Computed values

According to PBEsol+D3(BJ), the (110) surface of chalcopyrite LiInSe2 in I-42d (8.4 Å film) (remark: doubtful: it includes the strain energy of another functional's geometry) has a surface energy γ of 0.69 J/m2.
According to PBEsol, the (112̄0) Nb₂CP MAX phase surface (6.5 Å film) has a surface energy γ of 2.75 J/m2.
According to PBE+D3, the (112̄0) trigonal ordered Mg₀.₅Zn₀.₅O surface in P3m1, no. 156 (4.9 Å film) (remark: doubtful: it includes the strain energy of another functional's geometry) has a surface energy γ of 1.50 J/m2.
At the PET-MAD-S 1.6+D3(BJ) (machine-learned potential) level, the (010) monoclinic RbInBr₄ surface in P2₁/c, no. 14 (3.6 Å film) shows a surface energy γ of 0.25 J/m2.
At the Vashishta (force field) level, the (0001) surface plane of low quartz (silicon dioxide) (11.0 Å film) shows a surface energy γ of 0.35 J/m2. In experiments on SiO2 (quartz, P3121), the mean surface energy is 0.78 J/m² (powder).
According to PBEsol, the (100) surface plane of orthorhombic monostrontium ruthenate (SrRuO₃) in Pnma, no. 62 (8.2 Å film) has a surface energy γ of 1.26 J/m2.
At the PBE level, the (010) orthorhombic TiIrO₄ surface in Cmmm, no. 65 (13.1 Å film) shows a surface energy γ of 0.79 J/m2.
According to PW91, the (010) surface of TiPdSi2 in Pmn21 (11.8 Å film) has a surface energy γ of 0.83 J/m2.
According to r2SCAN, the (001) surface plane of orthorhombic calcium diiodide (CaI₂) in Pnnm, no. 58 (6.8 Å film) has a surface energy γ of 0.32 J/m2.
At the PBEsol level, the (010) orthorhombic Zr₂Ti₂NbN₅ surface in Immm, no. 71 (8.8 Å film) shows a surface energy γ of 1.47 J/m2.
At the PBEsol level, the (100) tetragonal LaRhSi₃ surface in I4mm, no. 107 (4.3 Å film) (remark: doubtful: it includes the strain energy of another functional's geometry) shows a surface energy γ of 1.52 J/m2.
At the SevenNet-0 (machine-learned potential) level, the (001) rocksalt titanium mononitride surface (8.5 Å film) shows a surface energy γ of 1.41 J/m2.